| Crystal | Symmetry | Functional | Transverse speed of sound in a polycrystal [km/s] | Elastic Debye temperature [K] |
|---|---|---|---|---|
| ZnHgIn4S8 | F-43m | PET-OMAD-S (machine-learned potential) | 2.057 | 245.6 |
| Ca12N4As3P | Pm, monoclinic | PET-MAD-S 1.6 (machine-learned potential) | 3.719 | 442.8 |
| MnCo2ZnF8 (manganese cobalt zinc fluoride) | Pm, monoclinic | SevenNet-0 (machine-learned potential) | 2.457 | 353.9 |
| AlInGa2O6 (aluminum indium gallium oxide) | R3, rhombohedral | MACE-MPA-0 (machine-learned potential) | 3.704 | 564.8 |
| LaZn3O4 | P-43m | MACE-MPA-0 (machine-learned potential) | 1.784 | 245.1 |
| InGa2Al2P5 (indium gallium aluminum phosphide) | Cm, monoclinic | MACE-MPA-0 (machine-learned potential) | 3.401 | 403.9 |
| Mg2Zn3CdO6 (magnesium zinc cadmium oxide) | Cm, monoclinic | SevenNet-l3i5 (machine-learned potential) | 2.732 | 388.8 |
| Th4As3P | Im-3m, cubic | GGA-PBEsol | 2.110 | 247.2 |